[PBE0-D3(BJ)/SMD//B3LYP-D4] B-O bond cleavage in B(OH)F-OSi(OH)₃ (a borosilicate glass cluster model) by F⁻ in aqueous solution, associative pathway, 3 additional explicit waters, etchant concentration 1 mol/L (remark: this method missed its lab check; no saddle was found, so a constrained structure stands in for it): Gibbs energy of the B–O cleavage transition state (TS2) at 25 °C measured from the reactants at infinite separation = 60.9 kJ/mol
[r2SCAN-D4//ωB97X-D3(BJ)] gas-phase negative ion formation via e⁻ + TaOI₂ → TaI₂ + O⁻ (remark: not checked against measurements; a ground state's spin is unsure): E_th (thermochemical, 0 K) = 6.80 eV
[DD-RSH-CAM] 2H-WSe₂ (space group No. 194), bismuth-for-tungsten substitution (remark: spin-orbit coupling matters here, and is left out; a lower state may be missing; this method missed its lab check): (−1/0) CTL above the VBM = 0.56 eV, (−1/0) CTL below the CBM = 0.95 eV
[r2SCAN+rVV10] SiMe2Cl2 adsorbed on Si(100)-(2×1), with one Cl on each dimer atom, adsorbed without dissociation, 0.85/nm² (remark: not checked against measurements): ΔE_ads (negative means binding) = -0.30 eV
[r2SCAN meta-GGA] beta-Ga₂O₃ (space group No. 12), nitrogen-for-oxygen substitution, 3-fold Ga-coordinated O site, mean distance 1.87 Å, total magnetic moment 1 μB for q = 0 and 0 μB for q = -1, metastable configuration for q = -1 (remark: the host also self-traps holes; such energies were too low in their lab check): vertical PL energy, valence band hole captured by the defect at q = -1 = 1.15 eV
[LAK on r2SCAN geometries] amorphous In-Ga-Zn-O (In:Ga:Zn = 2:1:1), 18 Ga atoms, non-defective cell, melt-quench realization 6 (remark: such values missed their lab check; a learned potential made the glass): mean absolute ⁷¹Ga quadrupolar coupling constant C_Q over all sites = 17.1 MHz, average absolute ⁷¹Ga NQCC (C_Q) across the 13 sites bonded to 4 O atoms = 17.6 MHz, average absolute ⁷¹Ga NQCC (C_Q) across the 5 sites bonded to 5 O atoms = 15.8 MHz
[HSE06 on r2SCAN geometries] amorphous In-Zn-O with In:Zn = 1:3, O atom (bonded to 1 In and 3 Zn; 3.28 Å from the defect) (the higher in coupling of 2 such) at an O vacancy holding one H (charge -1; as H on metal; the missing O was bonded to 4 Zn; nearest metals Zn at 1.3 Å, Zn at 1.7 Å, Zn at 1.7 Å, Zn at 2.8 Å and In at 3.3 Å) (remark: such values missed their lab check; a learned potential made the glass; it may ionize in a larger cell; metals trap two of the electrons, and in HSE06 such forms are almost never as stable as charge +1; includes a lasting rearrangement of the glass): C_Q(¹⁷O) = -2.67 MHz
[rev-vdW-DF2//r2SCAN+rVV10] clean cobalt (0001) surface, reaction Mo(C6H6)2 → C12H11Mo* + H* (by C-H scission), surface cell area 0.84 nm² (remark: r2SCAN+rVV10 missed its lab check on barriers; a higher saddle may lie on the way; crowded by its periodic images; the adsorbed molecule has a nearly broken bond): activation barrier from the adsorbed state = 0.91 eV
[HSE06 on r2SCAN+rVV10 geometries] layered hexagonal (held flat) GaN with compensating vacancies on 2.08% of the cation sites and compensating vacancies on 2.08% of the N sites, stress-free, Ga47N47 cell (remark: not checked against measurements): energy referenced to the wurtzite polymorph = 420.0 meV per formula unit
[r2SCAN meta-GGA] oxygen vacancy near the a-HfO₂/a-SiO₂ interface, in a-HfO₂ 5.5 Å from interface 1, at a site bound to 3 Hf, Fermi energy at the a-HfO₂ valence-band edge, against the isolated O₂ molecule (remark: one site in one model; a lower structure may be missing; not checked against measurements): formation energy (q = +2) = 0.07 eV
[r2SCAN+rVV10] a-SiOₓ (x = 1.75, Si₄₀O₇₀ model), reaction Si-O + NH3 → Si-NH2 + H-O of one molecule with one Si-O bond, one bond chosen as representative, 1.61 Å long, coordination 4 O at the attacked Si and 2 Si at the leaving O, angle at that O 142° (remark: the glass is a bond-switching model; other bonds change too): ZPE correction to the energy of the reactant complex (relative to the isolated molecule and pristine glass) = 0.14 eV
[transition-state theory on r2SCAN+rVV10] wurtzite-phase ZnO(0001) hydroxylated to a coverage of 5.6 bridge-bonded OH per nm², MoO2Cl2 adsorbed, surface cell area 1.08 nm² (remark: not checked against measurements; includes a rearrangement of the surface; the polar slab has an unscreened field): Arrhenius activation energy of molecular desorption at 250 °C = 3.49 eV, log10 of the frequency factor for molecular desorption in s⁻¹ at 250 °C = 18.2, common logarithm of k_des in s⁻¹ for the molecularly adsorbed species leaving intact at 150 °C = -23.4, common logarithm of k_des in s⁻¹ for the molecularly adsorbed species leaving intact at 250 °C = -15.4, common logarithm of k_des in s⁻¹ for the molecularly adsorbed species leaving intact at 350 °C = -10.0, common logarithm of k_des in s⁻¹ for the molecularly adsorbed species leaving intact at 450 °C = -6.2
[LDA on PBEsol geometries] cubic Al1 Ru1 (space group No. 221), random distribution of Ru on the Al sublattice, concentration 6% on the aluminum sublattice, 2.8 per 100 sites overall (remark: run without spin, though such a defect may be magnetic): electronic density of states at the Fermi energy, N(E_F) = 0.91 states/(eV atom)
[rev-vdW-DF2] dissociation of adsorbed MoOBr₂ into adsorbed MoOBr and Br on Mo(110) (remark: this method missed its lab check): barrier height from the adsorbed reactant to the transition state = 0.12 eV
[RPBE//rev-vdW-DF2] the reaction Ti(NH)Cl* → TiNCl* + H* on N/Ti-terminated TiN(100) (remark: this method puts whole depositions too far uphill): reaction energy with each species adsorbed separately = 0.87 eV
[PBEsol ΔSCF on r2SCAN+rVV10 geometries] clean Si-Co-Si trilayer-terminated CoSi₂(111), N atom (bonded to 2 C and Si, and to Si of the surface; one of 2 alike) of intact adsorbed SiH(NMe2)3, adsorption density 0.91 nm⁻² (remark: its lab check passed, but had no case like this; at best metastable, as a reacted form is lower; the hole is probably overscreened in this small cell): N 1s core-level binding energy relative to E_F (calibrated against one experimental peak) = 400.27 eV
[rev-vdW-DF2//r2SCAN+rVV10] a-Ta₂O₅ slab with 4.7 surface OH per nm², reaction [C2H5O]* + Ru(EtCp)2 → EtCp* + [C2H5O]Ru(EtCp) (Ru(EtCp)2 = bis(ethylcyclopentadienyl)ruthenium) at a full inhibitor layer of ethanol (bound by EtOH + OH* → C2H5O* + H2O; 4.7 per nm²), surface cell area 1.27 nm² (remark: not checked against measurements; from a constrained structure, not a true saddle; one patch of a glass that a learned potential made; the products lie above the transition state; the slab has a lower form): E_TS − E(separated reactants) = 2.36 eV
[vdW-DF2] acetic acid adsorbed on Ru(0001), with a quarter layer of O in hcp hollows (2×2), adsorbed without dissociation, 0.99/nm²: shortest adsorbate–surface O–Ru distance = 2.24 Å
[r2SCAN+rVV10//rev-vdW-DF2] AlH(CH₃)₂ adsorbed on the Al-terminated (001) face of θ-CuAl₂ after copper preadsorption to 21.9 atoms per nm², supercell area of 1.46 nm² (remark: the same calculation in rev-vdW-DF2 missed its lab check on clean surfaces; the surface itself rearranges; the layer rearranges into a lower form than its reference; it may split as it lands; the layer has a lower arrangement that the search missed; the layer is metastable): binding energy to the surface (negative if bound) = -3.01 eV, adsorption energy difference from the bare surface (positive if weaker) = -1.30 eV
[r2SCAN meta-GGA] Sc-doped tetragonal (P42/nmc) ZrO₂ with Sc on 6.25% of cation sites and compensating vacancies on 1.56% of O sites, in-plane lattice fixed to the polar phase's (111) plane at +1% biaxial strain, most stable orientation of this phase, one Zr₃₀Sc₂O₆₃ special quasirandom structure (remark: not checked against measurements): calculated bandgap (counting any defect levels) = 4.45 eV
[DFT (PBEsol)] OH/H-terminated AlN(101̄0) (one OH on each surface Al, one H on each surface N), band of the Al-O stretch of OH bonded to Al (one mode per cell), 0.9 nm² surface cell (remark: not checked against measurements; rough, from few k-points): integrated IR absorption intensity per cell, summed over both in-plane polarisations = 360 km/mol
[r2SCAN meta-GGA] interstitial N in a stack of monoclinic HfO2(001) between TaN(001) electrodes, 2.2 Å from the electrode's outer plane at interface 1, 7.5×10¹³ per cm² (remark: one site in one model; includes another atom's leaving its site): number of electrons donated to the metal gate by the defect, Bader partitioning = -0.16, nearest-neighbour distance of the N atom (N–Hf) = 2.01 Å, q_B(N), the net Bader charge = -1.68 e
[B2GP-PLYP-D3(BJ)//ωB97X-D3(BJ)] formation of the GaCl(NH₃)⁺/Cl⁻ ion pair in electron collisions with free GaCl₂(NH₃) molecules (remark: not checked against measurements): E_th (thermochemical, 0 K) = 7.09 eV
[ωB97X-D3(BJ)] gaseous OsO2⁻, doublet, anion of: osmium dioxide: Hirshfeld charge of the osmium atom = -0.10 e, Hirshfeld net atomic charge on each oxygen = -0.45 e, Hirshfeld ρ_s(Os) = 1.00, unpaired spin population on each oxygen from Hirshfeld analysis = 0.00
[r2SCAN meta-GGA] cubic Pt (space group No. 225), Os_Pt at the (111) intrinsic stacking fault (remark: this method missed its lab check): Δγ per 1% of sites (dilute random solution estimate) = -1.4 mJ/m²
[r2SCAN meta-GGA] cubic Al1 Os1 (space group No. 221), V_Os–V_Al complex (remark: this method missed its lab check on diffusion in compounds; its lowest form is 2 × Os vacancy plus Os on Al's site; uses lower magnetic states in which it wasn't relaxed): effective E_f of the defect in stoichiometric material at 300 °C = 3.21 eV
[LDA on r2SCAN+rVV10 geometries] freestanding HfO₂ membrane with (011) faces and 8 cation layers, derived from the polar oIII polymorph (Pca2_1), polar direction [001], 1×2 periodicity, OH⁻/H⁺ adsorbed on the positive/negative surface, 1 of each ion per 74 Å² cell (remark: not checked against measurements; includes the effect of the field from its faces' net charge): slab energy in excess of the bulk crystal and free H₂O at 0 K, divided by the total area of both surfaces = 1.623 J/m^2, total energy referenced to the bulk monoclinic (P21/c) crystal and isolated H₂O molecules at T = 0 K = 518.7 meV per cation
[PBEsol ΔSCF on r2SCAN geometries] argutite (GeO₂), yttrium-for-germanium substitution, charge -1, atom: O with 2 Ge at 1.82 Å and 1 Y at 2.13 Å, 2.1 Å from the defect (remark: such values missed their lab check): O 1s core-level shift relative to the perfect crystal = -1.06 eV
[rev-vdW-DF2] bilayer of MoSSe (Se-Mo-S from the bottom) on WSe2 sliding from AbA BcB to AbA CaC stacking, atomic planes listed from the bottom, A/B/C for anions, layers strained to share one in-plane unit cell (remark: not checked against measurements; sensitive to the choice of valence shells): interlayer binding energy (in AbA BcB stacking) = 22.30 meV/Å², sliding barrier (out of AbA BcB stacking) = 16.03 meV per unit cell, sliding barrier per area (out of AbA BcB stacking) = 1.739 meV/Å², sliding energy barrier from AbA CaC stacking = 15.60 meV per unit cell, peak interlayer shear stress (out of AbA BcB stacking) = 466 MPa
[r2SCAN+rVV10 with PBEsol's Born charges and ε∞] Al-doped rutile TiO₂ with 2 Al replacing Ti and 1 O vacancy per 8 formula units, lowest-energy ordering sampled, (101) thin film, biaxial misfit strain of +1%, P1 structure, undistorted rutile axes, clamped single domain at 0 K (remark: this method missed its lab check; undoped rutile TiO2 comes out much too soft): avg. static dielectric constant κ = 43.1, out-of-plane static κ = 60.4, zero-frequency relative permittivity along a = 28.2, static dielectric tensor component ε_bb = 28.7, static dielectric constant along c = 72.5
[r2SCAN+rVV10] clean tungsten (110) surface, MoOF4 adsorbed, surface cell area 1.13 nm² (remark: the adsorbed molecule has a nearly broken bond): adsorption-induced dipole moment per cell, positive if its positive end points away from the surface = -0.52 e Å, work function change upon adsorption = 0.83 eV, zero-point energy correction to the adsorption energy = -0.01 eV, harmonic ΔS of adsorption at 250 °C and 1 bar = -187 J/(mol K)
[harmonic transition-state theory on RPBE//rev-vdW-DF2] decomposition of surface-bound N2H4 to surface-bound NH2NH and H on Rh(111) with 2.0 coadsorbed CH2CHCH2 per nm², cell cross-section 1.01 nm^2: log10 of the forward rate constant in s⁻¹ at 200 °C = 3.8, log10 of the forward rate constant in s⁻¹ at 300 °C = 5.2, log10 of the forward rate constant in s⁻¹ at 400 °C = 6.2, log10(k_rev/s⁻¹) at 300 °C, per site at unit coverages = 4.3